Task: estimate the r2SCAN+rVV10 result for a (201)-oriented tetragonal thorium tetraboride surface (P4/mbm).
Answer: workfunction 3.25 eV

Task: estimate the r2SCAN+rVV10 result for hexagonal AlScB₄ (P6/mmm).
Answer: shear modulus μ 141 GPa and Young's modulus E 344 GPa

Q: What does r2SCAN give for orthorhombic MnTiGe₂ (Pbam)?
A: The heat of formation is -0.40 eV per atom.

Task: estimate the r2SCAN+U+rVV10 result for monoclinic CuGdKO₃ (P2₁/m).
Answer: shear modulus μ 37 GPa and Young's modulus E 98 GPa